Task: estimate the r2SCAN result for trigonal O<sub>5</sub>WZn<sub>3</sub> (space group P3).
Answer: density 7.02 g/cm³, energy above competing phases 89 meV/atom, cohesive energy 4.67 eV/atom and states at Fermi level 0.04 per eV per atom

Task: estimate the r2SCAN result for orthorhombic Al<sub>5</sub>Au<sub>3</sub>Li (space group Imm2).
Answer: density 7.46 g/cm³, energy above competing phases 47 meV/atom, cohesive energy 3.76 eV/atom and states at Fermi level 0.33 per eV per atom

Task: estimate the r2SCAN result for tetragonal Al<sub>24</sub>CrTi<sub>7</sub> (space group P4/mmm).
Answer: density 3.46 g/cm³, energy above competing phases 18 meV/atom, cohesive energy 4.22 eV/atom and states at Fermi level 0.40 per eV per atom

Task: estimate the r2SCAN result for tetragonal C<sub>2</sub>Co<sub>2</sub>LaY (space group P-4m2).
Answer: density 6.24 g/cm³, cohesive energy 5.74 eV/atom and states at Fermi level 0.456 per eV per atom

Task: estimate the r2SCAN+U result for Li3Ni2RuO6 (space group Fddd).
Answer: density 5.15 g/cm³ and energy above competing phases -3 meV/atom

Task: estimate the r2SCAN+rVV10 result for monoclinic Se<sub>3</sub>W (space group P2<sub>1</sub>/m).
Answer: density 7.75 g/cm³, energy above competing phases 214 meV/atom, cohesive energy 4.37 eV/atom and states at Fermi level 0.23 per eV per atom

Task: estimate the r2SCAN+rVV10 result for tetragonal FeNdTe<sub>3</sub> (space group P4/nmm).
Answer: density 6.71 g/cm³, energy above competing phases 70 meV/atom and states at Fermi level 0.20 per eV per atom

Task: estimate the r2SCAN result for Mg2Cd3S5 (space group Imm2).
Answer: density 3.74 g/cm³, energy above competing phases 14 meV/atom and cohesive energy 3.28 eV/atom

Task: estimate the r2SCAN result for Ta2Ir5Si (space group I4/mmm).
Answer: density 18.70 g/cm³, energy above competing phases 110 meV/atom, cohesive energy 7.70 eV/atom and states at Fermi level 0.49 per eV per atom

Q: What does r2SCAN+rVV10 give for monoclinic Na<sub>13</sub>O<sub>18</sub>Sn<sub>4</sub>Tc (space group C2)?
A: The density is 4.49 g/cm³, the energy above competing phases is 22 meV/atom and the cohesive energy is 4.29 eV/atom.

Measurements on BLuO3 (phase not stated) find a density of 6.9 g/cm³.
Q: What does r2SCAN give for π-BLuO<sub>3</sub>?
A: The density is 7.39 g/cm³, the energy above competing phases is -45 meV/atom and the cohesive energy is 7.09 eV/atom.

Task: estimate the r2SCAN result for La9Co2Bi9 (space group I4/mmm).
Answer: density 7.97 g/cm³, energy above competing phases 131 meV/atom, cohesive energy 4.32 eV/atom and states at Fermi level 0.30 per eV per atom

Q: What does r2SCAN give for monoclinic HfMo<sub>2</sub>O<sub>5</sub> (space group C2/m)?
A: The density is 7.37 g/cm³, the energy above competing phases is 159 meV/atom, the cohesive energy is 6.43 eV/atom and the states at Fermi level is 0.21 per eV per atom.

Task: estimate the r2SCAN result for orthorhombic HfSe<sub>3</sub>Sn (space group Pnma).
Answer: density 6.30 g/cm³, energy above competing phases -5 meV/atom and cohesive energy 4.56 eV/atom

Q: What does r2SCAN+rVV10 give for monoclinic AuO<sub>6</sub>SbZn<sub>2</sub> (space group P2/m)?
A: The density is 7.65 g/cm³, the energy above competing phases is 48 meV/atom and the cohesive energy is 3.97 eV/atom.

Q: What does r2SCAN give for monoclinic OSnSr (space group C2/m)?
A: The density is 5.30 g/cm³, the energy above competing phases is 82 meV/atom, the cohesive energy is 4.53 eV/atom and the states at Fermi level is 0.11 per eV per atom.

Task: estimate the r2SCAN+rVV10 result for monoclinic BiO<sub>2</sub> (space group C2/c).
Answer: density 9.54 g/cm³ and cohesive energy 3.92 eV/atom

Q: What does rev-vdW-DF2 give for trigonal Cl<sub>2</sub>MgS<sub>2</sub>Ti (space group P-3m1)?
A: The density is 2.77 g/cm³ and the energy above competing phases is 27 meV/atom.

Q: What does r2SCAN+rVV10 give for tetragonal PSbV (space group I4/mmm)?
A: The density is 5.84 g/cm³, the energy above competing phases is 254 meV/atom, the cohesive energy is 4.13 eV/atom and the states at Fermi level is 0.47 per eV per atom.

Q: What does r2SCAN+rVV10 give for triclinic La<sub>2</sub>O<sub>5</sub>Sn (space group P-1)?
A: The density is 6.86 g/cm³, the energy above competing phases is 47 meV/atom and the cohesive energy is 6.37 eV/atom.

Q: What does r2SCAN give for hexagonal As<sub>2</sub>Si<sub>3</sub> (space group P6<sub>3</sub>/mmc)?
A: The density is 2.10 g/cm³, the energy above competing phases is 29 meV/atom and the cohesive energy is 4.01 eV/atom.

Q: What does r2SCAN+U give for trigonal LaMnO<sub>5</sub>Sn (space group P31m)?
A: The density is 6.25 g/cm³.

Q: What does r2SCAN+D4 give for cubic Ge<sub>2</sub>Sb<sub>4</sub>Zn<sub>3</sub> (space group P-43m)?
A: The density is 5.67 g/cm³ and the states at Fermi level is 0.149 per eV per atom.

Task: estimate the r2SCAN+U result for monoclinic BrCoI (space group Cc).
Answer: density 4.18 g/cm³ and energy above competing phases 4 meV/atom